Compound  System  Method  Remark  Result
bare Cu(111) surface  reaction HfCp2Me2 → HfC11H13* + CH3* (HfCp2Me2 = bis(cyclopentadienyl)dimethylhafnium) at a full inhibitor layer of acetic acid (bound by AcOH → C2H3O2* + ½ H2; 6.7 per nm²), less one molecule per cell,, cell footprint 1.48 nm², gas pressure set to 10 Pa  transition-state theory on r2SCAN+rVV10  not checked against measurements; an unconfirmed saddle; the inhibitors move aside, over an unknown barrier; with estimated vibrations  lg(A/s⁻¹) for the forward reaction of the adsorbed reactant, T = 250 °C 12.0; log10 of the forward rate constant from the adsorbed state (s⁻¹) at 250 °C -5.8
non-crystalline HfO<sub>2</sub> with 6.7 surface OH groups per square nanometer  reaction O-H* + Hf(NMe2)4 → O-Hf(NMe2)3* + HNMe2 (Hf(NMe2)4 = tetrakis(dimethylamido)hafnium) at a full inhibitor layer of isopropanol (bound by iPrOH + OH* → C3H7O* + H2O; 5.0 per nm²), cell footprint 1.19 nm², gas pressure set to 10 Pa  transition-state theory on r2SCAN+rVV10  not checked against measurements; from a constrained structure, not a true saddle; one patch of a glass that a learned potential made; with estimated vibrations  lg(A/s⁻¹) for the forward reaction of the adsorbed reactant, T = 250 °C 9.9; log10 of the forward rate constant from the adsorbed state (s⁻¹) at 250 °C -30.3
bare Ru(0001) surface  reaction [C8H20NSi]* + Hf(NMe2)4 → NMe2* + [C8H20NSi]Hf(NMe2)3* (Hf(NMe2)4 = tetrakis(dimethylamido)hafnium) at a full inhibitor layer of butyl(dimethylamino)dimethylsilane (bound by SiMe2(nBu)(NMe2) → SiC8H20N* + ½ H2; 1.9 per nm²), less one molecule per cell,, cell footprint 1.57 nm², gas pressure set to 10 Pa  transition-state theory on r2SCAN+rVV10  not checked against measurements; from a constrained structure, not a true saddle; with estimated vibrations  lg(A/s⁻¹) for the forward reaction of the adsorbed reactant, T = 250 °C 13.1; log10 of the forward rate constant from the adsorbed state (s⁻¹) at 250 °C -14.0
TiN(111), with a full layer of O in the places of the next N, and H on one O in three  reaction Ru(C6H6)(chd) → C12H13Ru* + H* (by C-H scission; Ru(C6H6)(chd) = (benzene)(1,3-cyclohexadiene)ruthenium), 0.93 nm² cell, gas at 10 Pa  transition-state theory on r2SCAN+rVV10  this method missed its lab check on sticking probabilities; a higher saddle may lie on the way; a structure isn't fully relaxed; other bonds change too; with estimated vibrations  lg(A/s⁻¹) for the forward reaction of the adsorbed reactant, T = 250 °C 13.3; log10 of the forward rate constant from the adsorbed state (s⁻¹) at 250 °C -15.8
bare W(110) surface  reaction [C5H7O2]* + HfCl4 → Cl* + [C5H7O2]HfCl3* at a full inhibitor layer of acetylacetone (enol) (bound by Hacac → C5H7O2* + ½ H2; 2.7 per nm²), cell footprint 1.48 nm², gas pressure set to 10 Pa  transition-state theory on r2SCAN+rVV10  not checked against measurements; a higher saddle may lie on the way; an unconfirmed saddle; with estimated vibrations  lg(A/s⁻¹) for the forward reaction of the adsorbed reactant, T = 250 °C 11.3
hydroxylated monoclinic ZrO2(-111), with 4.5 bridging OH per nm², carrying the product of O-H* + Ru(cymene)(chd) → O-Ru(cymene)(chd·H)*  reaction Ru(cymene)(chd·H)* + H2 → Ru(chd·H)(H2)* + cymene (with the co-reactant's H-H bond parted), 1.33 nm² cell, gas at 10 Pa  transition-state theory on r2SCAN+rVV10  not checked against measurements; a higher saddle may lie on the way; a lower path may exist; the saddle covers only part of the step  lg(A/s⁻¹) for the forward reaction of the adsorbed reactant, T = 250 °C 12.7; log10 of the forward rate constant from the adsorbed state (s⁻¹) at 250 °C 6.1
H-covered Si<sub>0.5</sub>Ge<sub>0.5</sub>(100)-(2×1) in which both atoms of every dimer carry one H each  reaction Si3H8 → SiH(SiH3)2* + H* (opening one of the surface's Si-Ge bonds), cell footprint 1.22 nm², gas pressure set to 10 Pa  transition-state theory on r2SCAN+rVV10  this method missed its lab check on sticking probabilities; one random arrangement of the alloy; with estimated vibrations  lg(A/s⁻¹) for the forward reaction of the adsorbed reactant, T = 250 °C 13.2; log10 of the forward rate constant from the adsorbed state (s⁻¹) at 250 °C -6.4
bare NiSi(010) surface, indexed in Pnma with b as the shortest axis  reaction Hf(NMe2)4 → C8H23HfN4* + H* (by C-H scission; Hf(NMe2)4 = tetrakis(dimethylamido)hafnium) at a full inhibitor layer of aniline (bound by aniline → C6H6N* + H*; 2.7 per nm²), cell footprint 1.13 nm², gas pressure set to 10 Pa  transition-state theory on r2SCAN+rVV10  not checked against measurements; the slab has a lower form; with estimated vibrations  lg(A/s⁻¹) for the forward reaction of the adsorbed reactant, T = 250 °C 7.0; log10 of the forward rate constant from the adsorbed state (s⁻¹) at 250 °C -7.0
non-crystalline SiO<sub>2</sub> with 4.1 surface OH groups per square nanometer  reaction Mo(CO)6 → Mo(CO)5* + CO at a full inhibitor layer of octylphosphonic acid (bound by OctPO3H2 + OH* → PC8H18O3* + H2O; 4.1 per nm²), cell footprint 1.45 nm², gas pressure set to 10 Pa  transition-state theory on r2SCAN+rVV10  not checked against measurements; from a constrained structure, not a true saddle; one patch of a glass that a learned potential made; the slab has a lower form; with estimated vibrations  lg(A/s⁻¹) for the forward reaction of the adsorbed reactant, T = 250 °C 12.1; log10 of the forward rate constant from the adsorbed state (s⁻¹) at 250 °C -45.7
bare Co(0001) surface  reaction Co(CO)3(NO) → Co(CO)3* + NO*, cell footprint 0.84 nm², gas pressure set to 10 Pa  transition-state theory on r2SCAN+rVV10  this method missed its lab check on sticking probabilities; with estimated vibrations  lg(A/s⁻¹) for the forward reaction of the adsorbed reactant, T = 250 °C 12.9; log10 of the forward rate constant from the adsorbed state (s⁻¹) at 250 °C 9.5
wurtzite CoO(0001) with 5.7 bridging OH per nm² (a model of native cobalt oxide)  reaction O-[C6H11]* + MoO2Cl2 → O-MoOCl2(O[C6H11])* at a full inhibitor layer of 3-hexyne (bound by hexyne + H* → C6H11*; 2.8 per nm²), cell footprint 1.40 nm², gas pressure set to 10 Pa  transition-state theory on r2SCAN+rVV10  not checked against measurements; an unconfirmed saddle; its electronic state is in doubt; with estimated vibrations  lg(A/s⁻¹) for the forward reaction of the adsorbed reactant, T = 400 °C 11.5; log10 of the forward rate constant from the adsorbed state (s⁻¹) at 400 °C 5.6
clean TiC(100)  reaction Hf(NMe2)4 → C8H23HfN4* + H* (by C-H scission; Hf(NMe2)4 = tetrakis(dimethylamido)hafnium) at a full inhibitor layer of butanethiol (bound by BuSH → C4H9S* + H*; 2.5 per nm²), cell footprint 1.21 nm², gas pressure set to 10 Pa  transition-state theory on r2SCAN+rVV10  not checked against measurements; an unconfirmed saddle; with estimated vibrations  lg(A/s⁻¹) for the forward reaction of the adsorbed reactant, T = 250 °C 9.7; log10 of the forward rate constant from the adsorbed state (s⁻¹) at 250 °C 0.7
2×1-reconstructed Si(100) with both atoms of each dimer terminated by one H apiece  reaction MoO2Cl2 → MoO2Cl* + Cl* (opening one of the surface's Si-Si bonds), cell footprint 1.18 nm², gas pressure set to 10 Pa  transition-state theory on r2SCAN+rVV10  this method missed its lab check on sticking probabilities; a lower path may exist; a lower, reacted state exists; a spin crossing wasn't calculated; other bonds change too; with estimated vibrations  lg(A/s⁻¹) for the forward reaction of the adsorbed reactant, T = 250 °C 12.0; log10 of the forward rate constant from the adsorbed state (s⁻¹) at 250 °C 0.1
bare Mo(110) surface  reaction [C5H13O2Si]* + Mo(NtBu)2(NMe2)2 → NMe2* + [C5H13O2Si]Mo(NtBu)2(NMe2)* (Mo(NtBu)2(NMe2)2 = bis(tert-butylimido)bis(dimethylamido)molybdenum) at a full inhibitor layer of trimethoxy(propyl)silane (bound by Si(nPr)(OMe)3 → SiC5H13O2* + CH2O* + ½ H2; 2.0 per nm²), cell footprint 1.54 nm², gas pressure set to 10 Pa  transition-state theory on r2SCAN+rVV10  not checked against measurements; from a constrained structure, not a true saddle; with estimated vibrations  lg(A/s⁻¹) for the forward reaction of the adsorbed reactant, T = 250 °C 9.5
β-Si<sub>3</sub>N<sub>4</sub>(0001) surface with OH and NH densities of 6.0 and 6.0 nm⁻², respectively  reaction O-H* + Ru(C6H6)(chd) → O-Ru(chd)(C6H6·H)* (Ru(C6H6)(chd) = (benzene)(1,3-cyclohexadiene)ruthenium), cell footprint 1.50 nm², gas pressure set to 10 Pa  transition-state theory on r2SCAN+rVV10  this method missed its lab check on sticking probabilities; a lower path may exist; the slab has a lower form; with estimated vibrations  lg(A/s⁻¹) for the forward reaction of the adsorbed reactant, T = 250 °C 12.5; log10 of the forward rate constant from the adsorbed state (s⁻¹) at 250 °C -2.7
OH-terminated a-TiO<sub>2</sub> (4.1 groups/nm²) following O–H* + Mo[NC(CH3)3]2[N(CH3)2]2(g) → O–Mo[NC(CH3)3]2[N(CH3)2]* + HN(CH3)2(g)  reaction Mo(NtBu)2(NMe2)* + H2 → MoH(NtBu)(NHtBu)(NMe2)* (with further changes of bonds), cell footprint 1.46 nm², gas pressure set to 10 Pa  transition-state theory on r2SCAN+rVV10  not checked against measurements; one patch of a glass that a learned potential made; other bonds change too; the precursor's own reaction is doubtful; with estimated vibrations  lg(A/s⁻¹) for the forward reaction of the adsorbed reactant, T = 250 °C 11.7; log10 of the forward rate constant from the adsorbed state (s⁻¹) at 250 °C 5.9